Computed values

Crystal & Symmetry & Case & Method & Result \\
\hline
NiPtGe2 (nickel platinum germanide) & P2_1/m & (011) slab & the study of adsorption in the RPA (on RPBE's orbitals and structures) & energy of on-top H relative to its most favourable other adsorption site in the random phase approximation -0.31 eV \\
Hf2GaSi (hafnium gallium silicide) & P2_1/m & - & r²SCAN & Wulff shape elongation 1.01; flatness of the Wulff polyhedron 1.07; surface area fraction of the dominant form on the equilibrium crystal shape 32 %; average surface energy of the equilibrium crystal shape 1.83 J m-2; formation energy E_f of 5 nm NPs -0.488 eV per atom; sphericity of the Wulff shape 0.90 \\
Cd2TeSe & P-4m2 & (112) surface & HSE06, as a correction to r²SCAN+rVV10 & ionization energy of the lowest-energy surface (HSE06) 5.88 eV; EA (HSE06) 4.45 eV \\
Fe-Co-Ga compound FeCo6Ga3 & P2_1/m & (010) slab & r²SCAN & work function φ 4.73 eV \\